DFT results

Task: estimate the PBEsol on r2SCAN geometries result for Fe interstitial in hydrogenated amorphous silicon nitride (a-SiN:H, 20 at.% H) (defect charge -1, EF at mid-gap, mean over cells (lowest-energy site in each)) (remark: not checked against measurements; the glass is a bond-switching model; the glass settled further in some cells; this method may prefer other sites).
Answer: formation energy in the Fe-rich limit (bulk Fe reference) 1.88 eV and solution energy (atomic Fe reference) -3.78 eV